Simulation summary

| Compound | Space group | System | Functional | Change of the net moment by a vacancy [μB] |
|---|---|---|---|---|
| Sn2InCuPt2Hf3 | Imm2, No. 44 | neutral Cu vacancy | r²SCAN | 0.00 |
| PtCa2AsTe | P6_3/mmc, No. 194 | neutral Ca vacancy | r²SCAN | 0.00 |